DFT results

[DFT-LDA] monolayer PbSnTe2 in the SnS structure, Sn and Te on top, Pb and Te at the bottom, structural relaxation initialized in a polar state (remark: not checked against measurements; it has no polar well): lattice constant along the armchair axis = 4.478 Å, lattice constant along the zigzag axis = 4.478 Å, thickness between its outer atomic planes = 3.19 Å, polar displacement of the metals along the armchair axis = -0.002 Å, electrostatic potential step (vacuum above minus below) = -0.247 V